Q: What does r²SCAN give for LiGa2NbO6 (C2/c)?
A: The mean Bader basin volume (Li) is 3.1 Å³, the mean Bader basin volume (Ga) is 8.6 Å³, the mean Bader basin volume (Nb) is 9.0 Å³ and the mean Bader basin volume (O) is 13.9 Å³.

Task: estimate the r2SCAN+U result for Rb6CuSi2O8 (P-1).
Answer: electrons per atom (filled shells, O 2p) 5.2 and band centre from the valence band top (filled shells, O 2p) -2.28 eV

Task: estimate the r²SCAN result for ScZrAl2 (Cmmm).
Answer: mean Bader basin volume (Sc) 12.6 Å³, mean Bader basin volume (Zr) 18.1 Å³ and mean Bader basin volume (Al) 23.2 Å³

Task: estimate the r2SCAN+rVV10 result for KTlNbCl6 (P-31c).
Answer: field gradient Vzz (K) 1.14 ×10²¹ V/m², field gradient's asymmetry (K) 0.28, quadrupole coupling size (K) 1.67 MHz, highest NQR line (K) 0.844 MHz, field gradient Vzz (Tl) 7.34 ×10²¹ V/m² and field gradient's asymmetry (Tl) 0.18

Task: estimate the r2SCAN+rVV10 shifted to the HSE06 gap result for CuTa2F12 (P-1).
Answer: refractive index at 589 nm (at 30° from c) 1.50, refractive index at 589 nm (at 4° from b) 1.52 and refractive index at 589 nm (at 31° from a) 1.53

Task: estimate the r²SCAN result for SrSbO3 (P21/c).
Answer: elastic constant (C11) 209 GPa, elastic constant (C12) 116 GPa, elastic constant (C13) 95.6 GPa, elastic constant (C22) 208 GPa, elastic constant (C23) 89.9 GPa and elastic constant (C33) 228 GPa

Task: estimate the r²SCAN result for FePt2Zn (I4/mmm).
Answer: energy of formation -0.49 eV/atom

Task: estimate the r²SCAN result for La3IrIn5 (P-62m).
Answer: energy of formation -0.72 eV/atom

Task: estimate the r²SCAN result for Ti2TaGaC2 (P63/mmc).
Answer: interband ε2 (3 eV) 14 and interband ε2 (5 eV) 13

Task: estimate the r²SCAN result for Fe2CoPd5 (Pbam).
Answer: mean Bader charge (Fe) 0.76 e, mean Bader charge (Co) 0.32 e and mean Bader charge (Pd) -0.37 e

Task: estimate the r²SCAN result for LaScSi3 (Cmcm).
Answer: elastic constant (C11) 145 GPa, elastic constant (C12) 55.7 GPa, elastic constant (C13) 64.4 GPa, elastic constant (C22) 177 GPa, elastic constant (C23) 53.8 GPa and elastic constant (C33) 179 GPa

Task: estimate the r²SCAN result for Ti2Mn3Si (P63/mmc).
Answer: resistivity times mean free path along worst axis 21.6 ×10⁻¹⁶ Ω m² and spin polarisation of current 34 %

Q: What does HSE06 give for CsLiPuCl4 (P21/m)?
A: The theoretical least direct gap is 1.30 eV.

Task: estimate the r2SCAN + spin-orbit coupling result for FeCrO4F (C2/c).
Answer: magnetic anisotropy constant 0.044 MJ/m³ and magnetic anisotropy energy 0.026 meV per magnetic atom

Task: estimate the r²SCAN result for SrHf15O31 (P1).
Answer: elastic constant (C24) 14.6 GPa, elastic constant (C25) 4.7 GPa, elastic constant (C26) -1.3 GPa, elastic constant (C34) 6.7 GPa, elastic constant (C35) 8.8 GPa and elastic constant (C36) -0.4 GPa

Q: What does r2SCAN shifted to the HSE06 gap give for La5MgIr3O16 (P-1)?
A: The theoretical onset above band gap is 0.01 eV, the onset of direct absorption at 10 per μm is 1.29 eV, the direct absorption at 589 nm is 14 per μm and the efficiency of an ideal solar cell 0.5 μm thick by direct absorption is 32.0 %.